Computed values

Calculations on Mo$_7$Ni$_3$ (space group C2/m) with DFT-PBEsol yield a mean distance from the Mo site to its 12 nearest neighbours of 2.699 Å.
With DFT-HSE06, we obtain for Li4CdN2 (space group C2/m) (+2.4% biaxial strain in the (0001) plane, other dimensions held) a calculated smallest direct gap of 2.430 eV, a hole mass (harmonic mean over directions) of 1.103 m_e and a median energy of the optical transitions of 4.989 eV.
With DFT-HSE06, we obtain for TaNiSi$_3$ (space group Cmmm) a formation energy of -0.21 eV per atom.
With DFT-PBEsol, we obtain for ZrV$_2$Te$_4$ (space group C2/m) (using the TiV$_2$Te$_4$ cell parameters) a density of states within about 0.2 eV of the Fermi level of 0.666 states/eV per atom, a spin polarisation near the Fermi level of 6.79 % and a largest spin moment on one atom of 1.187 μB.
Calculations on MoFeCoGe (space group F-43m) with DFT (LDA) yield a volume of 12.0 Å³ per atom.
With PET-OMat-S (machine-learned potential), we obtain for GdAu2Ge2 (space group I4/mmm) a volume of 20.7 Å³ per atom.
With DFT-r2SCAN, we obtain for Hf$_3$Mn$_2$Pd (space group P4/mmm) (ε$_{biax}$ = -2% in the (110) plane) a strain normal to the (110) plane of 1.812 %.
With DFT-r2SCAN, we obtain for Pb$_3$Si$_{13}$ (space group R3m) (uniaxial [0001] strain of +1.5%) a volume of 23.5 Å³ per atom.
With optB88-vdW, we obtain for Pb$_4$Sn$_2$S$_3$Se$_3$ (space group Cm) (ε$_{biax}$ = -1.5% in the (100) plane) an energy relative to the unstrained cell of 1.709 meV/atom and a mean in-plane stress, positive in tension of -0.499 GPa.
Calculations on Hf₂ReS₃Se₃ (space group Cm) with r2SCAN+SOC (remark: doubtful: it includes the strain energy of another functional's geometry) yield a formation energy of -1.10 eV per atom.
Calculations on CuAuAl2Se4 (space group I-4) (at 2 GPa) with DFT-PBEsol yield a volume of 21.9 Å³ per atom.
With DFT-PBEsol, we obtain for FePt$_6$Cd (space group P4/mmm) (remark: doubtful) a magnetocrystalline anisotropy (positive for an easy axis) of -0.005 meV/atom and a magnetocrystalline anisotropy per volume (positive for an easy axis) of -0.049 MJ/m³.
Calculations on V$_2$W$_2$Mo$_3$ (space group C2/m) with DFT (LDA) yield a density of states within about 0.2 eV of the Fermi level of 0.513 states/eV per atom.
With DFT (LDA), we obtain for HfFePd$_6$ (space group P4/mmm) (ε$_{biax}$ = -2.4% in the (001) plane) a density of states within about 0.2 eV of the Fermi level of 0.530 states/eV per atom, a spin polarisation near the Fermi level of -27.76 %, a largest spin moment on one atom of 3.294 μB, a magnetocrystalline anisotropy (positive for an easy axis) of 0.013 meV/atom, a magnetocrystalline anisotropy per volume (positive for an easy axis) of 0.148 MJ/m³ and an orbital moment of the most magnetic element of 0.086 μB.
Calculations on LiVRuSi (space group F-43m) (on the lattice of LiTaRuSi) with DFT-PBEsol yield a shear modulus (Hill average) of 75.00 GPa, a Young's modulus (Hill average) of 186.9 GPa, an elastic constant C11 of 186.5 GPa, an elastic constant C12 of 90.63 GPa and an elastic constant C44 of 101.3 GPa.
Calculations on Ca$_4$AuO$_5$ (space group I4/m) with DFT-r2SCAN yield a volume of 13.7 Å³ per atom.
With DFT-PBEsol, we obtain for La$_3$Cu$_3$Sb$_4$ (space group I-43d) (ε$_{biax}$ = +1.5% in the (110) plane) a median energy of the optical transitions of 2.041 eV, an energy relative to the unstrained cell of 5.268 meV/atom and a mean in-plane stress, positive in tension of 2.438 GPa.
With SevenNet-0 (machine-learned potential), we obtain for SrPdSi$_2$ (space group Cmcm) a volume of 20.7 Å³ per atom.
Calculations on NbPt$_3$ (space group Pm-3m) (uniaxial [001] strain of +1.5%) with DFT-r2SCAN yield a density of states within about 0.2 eV of the Fermi level of 1.289 states/eV per atom, a mean Fermi velocity of 2.598 10⁵ m/s, an energy relative to the unstrained cell of 2.038 meV/atom and a uniaxial stress, positive in tension of 2.939 GPa.
With GLLB-SC, we obtain for Ba$_2$SrHf$_3$O$_9$ (space group P4/mmm) a calculated smallest direct gap of 6.827 eV.
With GW (G0W0@r2SCAN), we obtain for triclinic SrMg₃PbN₄ (space group #2) (ordered, space group P1, 27% unlike pairs) (remark: doubtful: a label or description may not fit the structure that was computed) a calculated band gap of 1.34 eV.
Calculations on Hf$_3$PbO (space group Cmcm) (ε$_{biax}$ = -3% in the (010) plane) with DFT-PBEsol yield a volume of 17.6 Å³ per atom.
Calculations on NaAlSe$_2$ (space group I-42d) with r2SCAN+D3(BJ) yield an electron effective mass of 0.24 electron masses.
With HSE06+D3, we obtain for CH$_7$N$_7$O$_4$ (space group Pc) ((001) biaxial strain, ε$_∥$ = +1.5%, ε$_⊥$ = 0) a calculated band gap of 3.98 eV.